Computed values

| Crystal | Space group | Method | Result |
|---|---|---|---|
| Hf2AuSb3 | P-4m2 | r²SCAN | shear modulus 44 GPa; Young's modulus 117 GPa |
| MgCdTe2 | P3m1 | r2SCAN+rVV10 | net spin moment 0.00 μ_B/atom |